Computed values

With hybrid DFT (HSE06), we obtain for the V-Rh-In compound V2Rh2In [I4/mmm] an E_f of -0.5 eV per atom.

Calculations on the lanthanum cobalt copper oxide La2CoCuO6 [R-3] with DFT (r2SCAN) yield an E_f of -2.4 eV per atom.

Calculations on Co3Pt2PdNi2 [Pmmm] with DFT (r2SCAN) (remark: doubtful: two programs disagree under PBEsol) yield an extinction coefficient k at 589 nm of 4.585.

Calculations on the rubidium cadmium bismuth bromide RbCdBiBr6 [P312] with hybrid DFT (HSE06) yield a mass density of 4.118 g/cm^3, an average nearest-neighbor distance ⟨dNN⟩ of 2.886 angstrom, an a of 7.351 angstrom, a c of 7.637 angstrom and a Rb-site bond length averaged over the 6 nearest neighbours of 3.504 angstrom.

With HSE12s, we obtain for C9H6FNO3Te [P-1] a computed Eg of 2.6 eV.

With HSEsol, we obtain for aluminum arsenate (AlAsO4) [C222_1] a computed minimum direct band gap of 6.129 eV.

With DFT (PBEsol), we obtain for Ba4SnF10 [I4/m] (remark: doubtful) a harmonic mean of the directional hole effective masses of 4.959 m₀.

Calculations on HgCd4SSe4 [R3m] with PET-MAD-S 1.6 (machine-learned potential) yield an E_f of -0.7 eV per atom.

With DFT (PBEsol), we obtain for Al6PAs2Sb3 [Cm] (remark: doubtful: it relaxed to a cell whose proportions differ from the given one's by over 8%) an E_f of -0.3 eV per atom.

With PET-OMat-S (machine-learned potential), we obtain for the Ru-Sn-Pb compound Ru2Sn3Pb [Fmm2] (remark: without LO-TO splitting) a highest optical phonon frequency at Γ of 203 cm⁻¹.

With hybrid DFT (HSE06), we obtain for ordered Mg0.25Cd0.5Zn0.25Te [R3m] (R3m order with 40% unlike pairs) an a of 4.544 angstrom, a c of 44.66 angstrom, a mass density of 5.146 g/cm^3 and an average nearest-neighbor distance ⟨dNN⟩ of 2.757 angstrom.

Calculations on BeCu2SiS4 [Ama2] with hybrid DFT (HSE06) yield a cell volume per atom of 17 A^3/atom.